Task: estimate the r²SCAN result for HfAsP in P4/nmm, No. 129.
Answer: states at Fermi level with spin-orbit coupling 0.35 per eV per atom